Calculated properties

Formula  Symmetry  Theory  Result
CsC8P  C2/m, monoclinic  r2SCAN+rVV10  volume per atom 17 Å3/atom
ordered Mg0.75Zn0.25O  Pm-3m, cubic  r2SCAN  volume per atom 9 Å3/atom
MgIn3  I4/mmm, tetragonal  PBE  volume per atom 25 Å3/atom
(S2Cl2)(POCl3)  P1, triclinic  PBE+D3  formation energy per atom -0.7 eV per atom
Cs2Ag2CrS4  Ibam, orthorhombic  r2SCAN+rVV10  E_compound − E_competing phases 20 meV/atom
BeGa2O4  Fd-3m, cubic  r2SCAN  volume per atom 9 Å3/atom
Rb2NbF6  P-3m1, trigonal  PBE  calculated energy gap 0.3 eV
Lu2HgS2F4  P-3m1, trigonal  r2SCAN+rVV10  magnetic moment 0.0 Bohr magnetons per atom